Calculated properties

Task: estimate the HISS result for a Si dangling bond (backed by two Si and one O) with P in place of the Si near the interface of SiO2 on Si(001) (1.3 Å from interface 1 on the Si side) (remark: one site in one model; shallow levels aren't counted).
Answer: stable defect charge state q from VBM to CBM of Si 0.00 e